the intermediate formed during Ga–N scission of the GaN model cluster GaF2(H2O)-NHGa(OH)2(H2O) by aqueous HF (3 further explicit waters, etchant at 1 mol/L, a path on which the metal first binds the new group; at this point: with the bond whole and a new group other than water on the metal) was studied in ωB97M-V/SMD//B3LYP-D4, where its Ga-N Wiberg bond order (bond to the leaving group) equals 0.52, its partial charge on the central Ga from IAO population analysis equals 1.42 e and its leaving N atom charge (IAO) equals -0.95 e.